Computed values

| Formula | Case | Functional | Remark | F 1s core ionization energy (relative to the vacuum level of the surface with no adsorbate, calibrated using one experimental peak) [eV] |
|---|---|---|---|---|
| surface-fluorinated monoclinic HfO$_2$(001) bearing 7.6 bridging fluorine atoms per square nanometer | F atom (in C5HF6O2; bonded to C; F-C 1.32 Å; one of 2 alike) of reacted hexafluoroacetylacetone (enol) (split into C5HF6O2 (on Hf) and H (on O)), at a coverage of 0.95/nm² | HSE06 ΔSCF on r²SCAN+rVV10 geometries | its lab check passed, but had no case like this; one of several forms of this termination; the surface is metastable, as it has a lower form; other products may be lower | 694.25 |